Task: estimate the r²SCAN result for Co3Ni2Te (P6_3/m).
Answer: ρ 8.57 g/cc, E_compound − E_competing phases 89 meV per atom, cohesive energy of the solid 4.28 eV per atom and D(EF) 0.58 per eV per atom

Q: What does r²SCAN give for CoMnO2 (R-3m)?
A: The ρ is 6.02 g/cc, the E_compound − E_competing phases is 138 meV per atom and the cohesive energy of the solid is 4.89 eV per atom.